DFT results

According to HSE12, La2PtAl(11-20) in R3m, rhombohedral (6.8 Å film) (remark: doubtful: it includes the strain energy of another functional's geometry) has a surface energy of 1.10 J/m2. According to SevenNet-l3i5 (machine-learned potential), β-MoGe2(1 0 0) in I4/mmm, tetragonal (8.2 Å film) has a surface energy of 1.48 J/m2. According to HSE, Sc2MoMn(1 1 0) in P4mm, tetragonal (6.4 Å film) (remark: doubtful: it includes the strain energy of another functional's geometry) has a surface energy of 1.71 J/m2. At the PET-OMat-S (machine-learned potential) level, Cu2GeSeTe2(1 0 0) in Imm2, orthorhombic (4.2 Å film) shows a surface energy of 0.27 J/m2.